CuBC4N4 [P-43m], Rh substituting for Cu, 1 in 4; r2SCAN; average nearest-neighbor distance at the 4-coordinate dopant site: 1.952 angstrom; volumetric strain based on volume per atom: -3.028 %
Cd2GaLiS4 [#121], Au at the Cd position, 1 in 8; r2SCAN (remark: doubtful: two programs disagree under PBEsol); average nearest-neighbor distance at the 4-coordinate dopant site: 2.480 angstrom
Li2O [Pnma], Si substituting for Li (4-fold site), 1 in 32; HSE06 (remark: doubtful: the result may have an error that comes from the set-up or the analysis); average nearest-neighbor distance at the 4-coordinate dopant site: 2.140 angstrom
Cu2CdGeTe4 [I-42m], Pd substituting for Cd, 1 in 4; r2SCAN; average nearest-neighbor distance at the 4-coordinate dopant site: 2.647 angstrom; volumetric strain based on volume per atom: -1.940 %
chalcopyrite silver thiogallate, Bi at the Ag position, 25% Bi; r2SCAN (remark: doubtful: the cells may differ in a second way, such as a distortion that only some of them made, so their differences needn't come from the stated change); average nearest-neighbor distance at the 4-coordinate dopant site: 2.927 angstrom
As4Cd2Ge [#62], Li at the As position (4-fold site), 1 in 16; r2SCAN; average nearest-neighbor distance at the 4-coordinate dopant site: 2.876 angstrom; volumetric strain based on volume per atom: -1.295 %
AgCa2O6Te [#1], S at the O position (site 4 of 6), 1 in 18; PBEsol (remark: doubtful: the result may have an error that comes from the set-up or the analysis); average nearest-neighbor distance at the 4-coordinate dopant site: 2.572 angstrom
hafnia [#29], H at the O position (4-fold site), 12.5% H; HSE06 (remark: doubtful: the result may have an error that comes from the set-up or the analysis); average nearest-neighbor distance at the 4-coordinate dopant site: 2.192 angstrom
Ag2Ba2F2SeTe [#99], Br at the Se position, 1 in 4; r2SCAN; average nearest-neighbor distance at the 4-coordinate dopant site: 3.494 angstrom; volumetric strain based on volume per atom: 3.715 %
AlIn2Te4 [#121], Zn at the In position, 1 in 8; PBEsol; average nearest-neighbor distance at the 4-coordinate dopant site: 2.646 angstrom; volumetric strain based on volume per atom: 0.119 %
copper metasilicate [#51], P at the Cu position, 1 in 6; r2SCAN+D3(BJ) (remark: not the ground state); average nearest-neighbor distance at the 4-coordinate dopant site: 1.983 angstrom; volumetric strain based on volume per atom: 7.042 %
6H-silicon carbide, Sn at the C position (site 3 of 3), 1 in 24; r2SCAN (remark: doubtful: the cell, or its vacuum, may be too small for this result); average nearest-neighbor distance at the 4-coordinate dopant site: 2.376 angstrom
Al8PAs7 [R3], Si substituting for P, 1 in 4; r2SCAN (remark: doubtful: the k-mesh, or the interpolation on it, may be too coarse); average nearest-neighbor distance at the 4-coordinate dopant site: 2.452 angstrom
velikite (Cu2HgS4Sn), Si at the S position, 6.25% Si; r2SCAN (remark: doubtful: the k-mesh, or the interpolation on it, may be too coarse); average nearest-neighbor distance at the 4-coordinate dopant site: 2.411 angstrom
ordered Sn1.5Si5.5C [#156], P at the Si position (site 10 of 11), 2.27% P; r2SCAN; average nearest-neighbor distance at the 4-coordinate dopant site: 2.429 angstrom
ceria (cerium dioxide) [#225], Ge at the O position, 12.5% Ge; PBEsol; average nearest-neighbor distance at the 4-coordinate dopant site: 2.594 angstrom; volumetric strain based on volume per atom: 14.77 %